Calculated properties

| formula | symmetry | case | functional | remark | result |
|---|---|---|---|---|---|
| V2AlC (vanadium aluminium carbide) | #194 | Rh replacing C | RPBE on r²SCAN geometries | not checked against measurements | Rh impurity formation energy, referenced to bulk Rh and diamond 4.87 eV |
| an extra Pd atom in amorphous HfO2 | - | charge 0, mean over cells' lowest sites | PBEsol on r²SCAN geometries | not checked against measurements; a learned potential made the glass; the glass settled further in some cells | solution energy referenced to bulk Pd 1.49 eV; solution energy relative to a free Pd atom -2.95 eV |
| RhAl | Pm-3m | Ga on Rh's site | RPBE on r²SCAN geometries | not checked against measurements | solution energy of Ga relative to bulk Ga and bulk Rh 3.13 eV |
| VN (vanadium mononitride) | #187 | Fe replacing vanadium, rich limits set by the pure elements or spontaneous vacancies, ignoring other compounds | PBEsol on r²SCAN geometries | not checked against measurements | solution energy of Fe under V-rich conditions, relative to bulk Fe 2.78 eV; solution energy of Fe under N-rich conditions, relative to bulk Fe 0.02 eV |
| WN | Pm-3m | interstitial Ar, most stable site, Ar takes a site of N and pushes that atom out, Ar next to 4 W and 9 N, host N displaced off the lattice sites, Ar taken from Ar gas | r²SCAN+rVV10 on rescaled r²SCAN geometries | not checked against measurements; the lowest interstitial has a host atom off its site, which may take a high barrier to reach; in the undisturbed crystal it would dissolve less, bind to vacancies much more strongly and perhaps move faster; the small cell strains the interstitial, raising its energy | dissolution energy neglecting zero-point vibrations 9.02 eV; energy of solution corrected for zero-point vibrations using r2SCAN frequencies 9.07 eV |
| Mo2N (dimolybdenum nitride) | #141 | Ge replacing Mo | PBEsol on r²SCAN geometries | not checked against measurements; the host's order may not be its lowest; the perfect host can distort, which makes this less sure; may not be converged with the cell's size | solution energy of Ge relative to bulk Ge and bulk Mo 1.31 eV |
| additional magnesium atom in an amorphous SiOCN matrix containing 11% hydrogen | - | charge 0, mean over cells' lowest sites | r2SCAN meta-GGA | not checked against measurements; the glass is a bond-switching model; the glass settled further in some cells | solution energy referenced to bulk Mg -0.26 eV; solution energy relative to a free Mg atom -1.97 eV |
| RuSi (ruthenium monosilicide) | #221 | vanadium replacing Si, rich limits set by the pure elements or spontaneous vacancies, ignoring other compounds | optB86b-vdW on r²SCAN geometries | not checked against measurements; the lone guest isn't fully relaxed; a moment differs between the k-meshes | solution energy of V under Ru-rich conditions, relative to bulk V -0.07 eV; solution energy of V under Si-rich conditions, relative to bulk V 0.53 eV |
| AuAl2 (purple gold) | #225 | La replacing Au, rich limits set by the pure elements or spontaneous vacancies, ignoring other compounds | r2SCAN meta-GGA | not checked against measurements | solution energy of La under Au-rich conditions, relative to bulk La 3.73 eV; solution energy of La under Al-rich conditions, relative to bulk La 2.28 eV |
| MoN (molybdenum mononitride) | #62 | Au replacing Mo, rich limits set by the pure elements or spontaneous vacancies, ignoring other compounds | r2SCAN meta-GGA | not checked against measurements; the perfect host can distort, which makes this less sure | solution energy of Au under Mo-rich conditions, relative to bulk Au 4.97 eV; solution energy of Au under N-rich conditions, relative to bulk Au 3.95 eV |
| Ti2CN | I41/amd | interstitial Os, an ordered alloy | optB86b-vdW on r²SCAN geometries | not checked against measurements | solution energy of Os relative to bulk Os 9.93 eV |
| amorphous W39Si23N38 with one added Li atom | - | relaxed from the largest voids, mean over sites | PBEsol on r²SCAN geometries | not checked against measurements; a learned potential made the glass; the glass settled further at some sites | solution energy referenced to bulk Li -1.37 eV |
| TaSi2 (tantalum disilicide) | #180 | Pd replacing Ta | RPBE on r²SCAN geometries | not checked against measurements | solution energy of Pd relative to bulk Pd and bulk Ta 1.83 eV |
| Mo3Si | Pm-3n | W on Mo's site | RPBE on r²SCAN geometries | not checked against measurements | solution energy of W relative to bulk W and bulk Mo 0.34 eV |
| amorphous InGaZnO4 with one added Mn atom | - | charge +3, Fermi level at mid-gap, mean over cells' lowest sites | DD-PBE0 on r²SCAN geometries | not checked against measurements; a learned potential made the glass | solution energy relative to a free Mn atom -7.17 eV |
| Nb2N (niobium subnitride) | #162 | Pd replacing Nb, rich limits set by the pure elements or spontaneous vacancies, ignoring other compounds | RPBE on r²SCAN geometries | not checked against measurements | solution energy of Pd under Nb-rich conditions, relative to bulk Pd 2.20 eV; solution energy of Pd under N-rich conditions, relative to bulk Pd 0.98 eV |